Simulation summary

[HSE06-D3//r²SCAN+rVV10] O3 on clean amorphous InGaZnO4, coverage 0.86 per nm², intact (remark: not checked against measurements; the gap nearly closes, so it's sensitive to the cell and method; one small patch, and a learned potential made the glass): electronic adsorption energy ΔE_ads, exothermic negative = -0.23 eV
[HSE06-D3(BJ)//r²SCAN+rVV10] otherwise H-covered silicon(001)-2×1, strained by +3.0% in-plane, reaction Cl* + H* → HCl(g) (recombinative desorption) at neighbouring atoms of two dimers in one row (Si-Cl and Si-H), 2.51 nm² cell (remark: r2SCAN+rVV10 missed its lab check on barriers): activation barrier = 2.95 eV, activation energy of the reverse reaction starting from the adsorbed products = 0.11 eV, overall energy barrier including desorption (largest rise from any state to a later one) = 3.10 eV
[r²SCAN] amorphous Ga-Zn oxide (Ga:Zn = 1:2), O atom (bonded to 2 Ga and 2 Zn; to 1 Ga and 2 Zn without the defect; 3.59 Å from the defect) at an O vacancy (charge +2; the missing O was bonded to 4 Zn; nearest metals Zn at 2.1 Å, Zn at 2.4 Å, Zn at 2.5 Å, Zn at 2.9 Å and Ga at 3.0 Å) (remark: such values missed their lab check; a learned potential made the glass; includes a lasting rearrangement of the glass): oxygen-17 quadrupolar coupling C_Q = 2.84 MHz, electric field gradient asymmetry parameter = 0.78
[transition-state theory on r²SCAN+rVV10] bare W(110), reaction Hf(OiPr)4 → C12H27HfO4* + H* (by C-H scission; Hf(OiPr)4 = tetraisopropoxohafnium) at a full inhibitor layer of butanethiol (bound by BuSH → C4H9* + S* + ½ H2; 2.7 per nm²), 1.48 nm² cell, gas at 10 Pa (remark: not checked against measurements; an unconfirmed saddle; assumes that the H is carried off; with estimated vibrations): log₁₀ of the net reaction rate per surface site (s⁻¹) at 150 °C, side reactions ignored = -10.1, log₁₀ of the net reaction rate per surface site (s⁻¹) at 250 °C, side reactions ignored = -9.4, log₁₀ of the net reaction rate per surface site (s⁻¹) at 350 °C, side reactions ignored = -8.9
[HSE06 on r²SCAN geometries] amorphous indium gallium zinc oxide with an atomic ratio of In:Ga:Zn = 3:1:2, O atom (of a hydroxyl; neighbours Zn at 2.02 Å (which has 4 O), In at 2.13 Å (5 O), In at 2.38 Å (5 O); H at 0.970 Å; 0.97 Å from the defect) at interstitial H (charge +1; as a hydroxyl; nearest metals Zn at 2.5 Å, In at 2.5 Å, Zn at 2.7 Å, In at 2.8 Å and Ga at 3.5 Å) (remark: such values missed their lab check; a learned potential made the glass; includes a lasting rearrangement of the glass): oxygen-17 quadrupolar coupling C_Q = -5.99 MHz, electric field gradient asymmetry parameter = 0.60
[r²SCAN+rVV10 with HSE06 band edges] cubic indium phosphide (F-43m), substitutional rhodium impurity at the indium site (remark: unreliable, as a larger cell changes the relaxation energy greatly): average phonon energy ⟨ħω⟩ for electron trapping at a defect of charge +1 = 23 meV
[ωB97M-V//ωB97X-D3(BJ)] gas-phase fragmentation of the PO2I⁻ anion to POI⁻ and atomic oxygen (remark: not checked against measurements): D(0 K) = 5.61 eV
[r²SCAN+rVV10] a-Si3N4 surface bearing 4.3 NH2 groups and 4.3 NH groups per nm², reaction N-H* + Ta(NMe2)5 → N-Ta(NMe2)4* + HNMe2 (Ta(NMe2)5 = pentakis(dimethylamido)tantalum), 1.16 nm² cell (remark: its edge-sharing tetrahedra may be unusually reactive; one patch of a glass that a learned potential made; the slab has a lower form): length of the new Ta-N bond in the product = 2.10 Å
[r²SCAN+rVV10] Ga2Cl6 on unpassivated, bare Cu(111), coverage 1.14 per nm², intact (remark: partly dissociated, with a bond stretched by over 18%; at best metastable, as a reacted form is lower in r2SCAN+rVV10): shortest adsorbate–surface Cl–Cu distance = 2.45 Å, shortest adsorbate–surface Ga–Cu distance = 2.49 Å, largest change in Ga-Cl bond length on adsorption = 1.829 Å
[r²SCAN (VASP)] Ag (Fm-3m), La on Ag's site at the intrinsic stacking fault on (111), relative to its site in the bulk (remark: not checked against measurements): relative energy of the site with local hexagonal stacking at a distance of 1.2 Å from the middle of the fault = -0.038 eV, E_site at d = 3.6 Å from the fault center (cubic layer) = -0.018 eV, E_site at d = 5.9 Å from the fault center (cubic layer) = 0.004 eV, E_site at d = 10.7 Å from the fault center (cubic layer) = 0.000 eV
[LAK on r²SCAN geometries] amorphous indium gallium zinc oxide with an atomic ratio of In:Ga:Zn = 2:1:1, H atom (neighbours Zn at 1.72 Å (which has 4 O), Zn at 1.81 Å (5 O), In at 2.07 Å (5 O); nearest O at 2.43 and 2.49 Å) at interstitial H (charge -1; as H on metal; nearest metals Zn at 1.7 Å, Zn at 1.8 Å, In at 2.1 Å, In at 3.1 Å and In at 3.3 Å) (remark: such values missed their lab check, which had only other elements; a learned potential made the glass; usually not the lowest form at this charge): ²H quadrupole coupling constant C_Q = -0.042 MHz, electric field gradient asymmetry parameter = 0.18
[r²SCAN] amorphous indium gallium zinc oxide with an atomic ratio of In:Ga:Zn = 3:2:1, O vacancy (charge +1; the missing O was bonded to 1 In, 1 Ga and 2 Zn; nearest metals Ga at 1.9 Å, Zn at 2.2 Å, Zn at 2.2 Å, In at 2.4 Å and In at 3.5 Å) (remark: not checked against measurements; a learned potential made the glass; it may ionize in a larger cell; this form is never the stable one in HSE06): standard deviation of the full EPR spectrum due to In, Ga and H hyperfine splittings = 52.2 mT, root-mean-square width of the entire electron spin resonance spectrum arising from indium, gallium and hydrogen hyperfine interactions (neglecting the nucleus that broadens it most) = 21.2 mT, PR_spin (fraction of cell, ≈170 atoms) = 0.046
[r²SCAN + T-matrix and Boltzmann transport] B3 aluminum arsenide, substitutional boron impurity at the arsenic site, charge -2, no free-carrier scattering, 1e20 defects/cm³ (remark: this method missed its lab check on dopants that give free carriers; the defect's scattering is probably a little low): κ_ph at T = 200 K = 71.8 W m-1 K-1, κ_ph at T = 400 K = 39.9 W m-1 K-1, κ_ph at T = 600 K = 27.6 W m-1 K-1
[r²SCAN-D4//PBE0-D3(BJ)] the gas-phase reaction BMe2(tBu) → BMe2 + tBu (remark: not checked against measurements): bond dissociation enthalpy (BDE) at 298 K = 346.7 kJ mol⁻¹
[rev-vdW-DF2] cyclo[CH2CH2CH2CH2CH](a) → cyclo[CH2CH2CH2CHCH](a) + H(a) step on a Mo3Si(110) slab with Si termination (remark: not checked against measurements): ΔE of reaction with adsorbates at infinite separation = 0.67 eV
[r²SCAN ΔSCF on r²SCAN+rVV10 geometries] bare Ru(0001), Cl atom (in C3H7Cl2Si; bonded to Si, and to Ru of the surface; one of 2 alike) of reacted Si(nPr)Cl3 (split into C3H7Cl2Si (on Ru) and Cl (on Ru)), coverage 0.99 per nm² (remark: its lab check passed, but had no case like this; other products may be lower): Cl 2p3/2 core-electron binding energy (CEBE) from E_F on a scale anchored to one measured line = 199.14 eV